Calculated properties

| formula | space group | system | method | result |
|---|---|---|---|---|
| Cu₂SiSe₃ | Cc, no. 9 | - | optB88-vdW | volume 21.4 Å³ per atom |
| CaTi2SnO6 | Pmn21 | (001) surface | r²SCAN | surface energy 0.88 J/m² |